Calculated properties

HSE06 predicts that ordered MgS₀.₆₂₅Se₀.₂₅Te₀.₁₂₅ (space group P3m1) has a formation energy of -1.42 eV atom⁻¹.
PBEsol predicts that Gd₂MoO₂ (space group I4/mmm) (at the lattice parameters of Gd₂BiO₂) has an average nearest-neighbor distance of 2.510 angstrom and an avg. NN distance at the Mo site (20 neighbors) of 3.737 angstrom.
HSEsol gives C₂H₄N₄ (space group P2₁/c) (1 GPa) a calculated electronic band gap of 6.15 eV.
PBEsol gives CuGaSi₂O₆ (space group R3) (ε_biax = -1% in the (0001) plane) an average volume per atom of 8.8 A^3/atom.
PET-MAD-S 1.6 (machine-learned potential) gives ZrTi5AlAs2 (space group Amm2) an average volume per atom of 17.1 A^3/atom.
r2SCAN predicts that MnNi₅ (space group Cmmm) has a total magnetic moment per atom of 1.14 Bohr magnetons per atom.
r²SCAN+D4 predicts that C₁₄H₁₂N₂S₄ (space group P-1) (2 GPa) has an average volume per atom of 10.0 A^3/atom.
r2SCAN predicts that BaAl₂SnO₆ (space group P4/mmm) (4 GPa) has a density of states within about 0.2 eV of the Fermi energy of 0.105 states/eV per atom.
vdW-DF-cx predicts that ordered Mg₀.₂₅Zn₀.₇₅Te (space group P-4m2) has an incompressibility of 45 GPa.
MS-PBEl predicts that C14 TaCo2 (space group P63/mmc) (+1.2% biaxial strain in the (10-10) plane) has a density of states within about 0.4 eV of the Fermi energy of 1.318 states/eV per atom.
MACE-MPA-0 (machine-learned potential) gives Ag₂SnSe₂Te (space group Cmc2₁) a lowest zone-centre optic mode frequency (negative when imaginary) of 24.97 cm⁻¹.
SevenNet-l3i5 (machine-learned potential) gives rock-salt indium nitride (ε_biax = -0.8% in the (001) plane) a strain energy of 1.456 meV per atom and a half-trace of the in-plane stress tensor (compression negative) of -2.273 GPa.
revTPSS gives ordered Hg₀.₅Cd₀.₅S₀.₅Te₀.₅ (space group R3m) (at the lattice parameters of HgZnSTe) a density of states within about 0.2 eV of the Fermi energy of 0.045 states/eV per atom.
LDA gives HfAu4Zn (space group F-43m) (on the lattice of HfCu4Zn) a density of states within about 0.2 eV of the Fermi energy of 0.209 states/eV per atom.
HSE06 gives Hf₅SnSi₂ (space group I4/mcm) (remark: doubtful: it includes the strain energy of another functional's geometry) a formation energy of -0.68 eV atom⁻¹.
PBEsol predicts that In₂B₂As₃P (space group Fmm2) has a formation energy of 0.16 eV atom⁻¹.
rev-vdW-DF2 gives sodium hydrosulfide (NaHS) (space group Aem2) (at the lattice parameters of AgHS) a CBM effective mass of 0.36 m_e.
PBEsol gives Mn₅Fe₂Ni₇ (space group P4/mmm) a formation energy of 0.06 eV atom⁻¹.
MS0 gives ordered Ta₀.₂₅Nb₀.₇₅Ni₂Cu (space group Fmm2) (10 GPa) a density of states within about 0.4 eV of the Fermi energy of 0.531 states/eV per atom.
r²SCAN+D3(BJ)-ATM gives Na2Li4UO6 (space group P-3m1) (remark: without LO-TO splitting) a highest-frequency Γ mode without LO–TO splitting of 760 cm⁻¹.
PET-OMat-S (machine-learned potential) predicts that WRu₂Pt (space group Amm2) (-3% biaxial (001) strain at constant perpendicular cell length) has a strain energy of 57.51 meV per atom and a half-trace of the in-plane stress tensor (compression negative) of -22.54 GPa.
PBEsol gives NbMoRuCo (space group F-43m) (ε_[111] = -2.4%, uniaxial) a cell length a of 6.064 angstrom, a crystal density of 10.40 g/cm3, an average nearest-neighbor distance of 2.523 angstrom, a smallest first-neighbour distance of molybdenum of 2.492 angstrom, a largest Mo–ligand distance in the first coordination shell of 2.671 angstrom and a mean strain normal to the load axis of 0.829 %.
PET-MAD-S 1.6 (machine-learned potential) predicts that LaHfP₂ (space group R-3m) (remark: without LO-TO splitting) has a highest-frequency Γ mode without LO–TO splitting of 330 cm⁻¹.
r2SCAN gives MgAl₂Se₄ (space group P-42m) (P222 configuration) an average volume per atom of 25.2 A^3/atom.
PET-MAD-S 1.6 (machine-learned potential) gives NbAgGe2 (space group P4/nmm) an average volume per atom of 16.8 A^3/atom.
HSE03+SOC gives C₁₀H₈Br₂F₂Sb₂Pt (space group P-1) a calculated electronic band gap of 0.60 eV.
PBEsol predicts that ScTiTaO₆ (space group P-31c) has a Debye temperature from elastic wave velocities of 575.9 K.
r²SCAN+D3(BJ) gives Ta2SnS6 (space group P1) (Cm order) (remark: doubtful) a density of states within about 0.4 eV of the Fermi energy of 0.270 states/eV per atom and a configurational energy (C2/m ordering taken as zero) of -0.030 meV per atom.
OFR2 gives Sn2PbBi2 (space group I4/mmm) (remark: doubtful: it includes the strain energy of another functional's geometry) a formation energy of 0.13 eV atom⁻¹.
PET-OMAD-S (machine-learned potential) gives CaIn₂CdCl₆ (space group R3) an average volume per atom of 27.9 A^3/atom.
r2SCAN predicts that Ca₂TiS₂Se₂ (space group I4/mmm) has a density of states within about 0.2 eV of the Fermi energy of 0.158 states/eV per atom.
rVV10 gives AtBr₂Cl (space group Cmc2₁) (remark: doubtful: it relaxed to a cell whose proportions differ from the given one's by over 8%) a direction-averaged hole mass mh (harmonic mean) of 1.300 m_e.